In2ClI (#38); DFT-LDA; lowest optical-branch frequency at the BZ center (negative for an imaginary mode): -29.34 cm⁻¹
SnGe2SiO8 (#5), ε_biax = -3% in the (100) plane; HSE06@PBE; computed electronic band gap: 4.72 eV
Ti (#191), P = 8 GPa; DFT (PBE); volumetric strain: -6.083 %
HfPt2Se6 (#164), +1% strain along the [1-100] axis, no transverse cell relaxation; PBE+D3(BJ); near-Fermi-level density of states (DOS, window half-width ≈ 0.2 eV): 0.131 states/eV per atom; strain energy E_s: 0.982 meV atom⁻¹; stress along the uniaxial loading direction (positive for tension): 1.480 GPa
CdSSe4 (Pmn21); PBE0@PBE; computed minimum direct energy gap: 2.120 eV
CoMn2SnO6 (R3); MACE-MPA-0 (machine-learned potential); C11: 179.1 GPa; C12: 209.4 GPa; C13: 99.37 GPa; C33: 206.3 GPa; C44: -93.65 GPa
Y2Ga2AlInN6 (P1), +1.6% biaxial strain in the (001) plane; HSE06@PBE; computed electronic band gap: 3.03 eV
Ga4P3Sb (#38); DFT (PBEsol); average volume per atom: 22.1 Å3/atom
VMoS2Se2, two-dimensional crystal; r2SCAN meta-GGA; computed electronic band gap: 0.00 eV
PbTa2O6 (#146); DFT (PBE); m_h* (harmonic average over directions): 2.390 mₑ
MnFe2 (#12), ε_[001] = -2.4%, uniaxial; DFT-LDA; near-Fermi-level density of states (DOS, window half-width ≈ 0.4 eV): 1.125 states/eV per atom; maximum site-projected spin moment: 1.733 μ_B
BePbN2 (#187); r2SCAN+D3(BJ) (remark: doubtful: it includes the strain energy of another functional's geometry); heat of formation: 1.19 eV per atom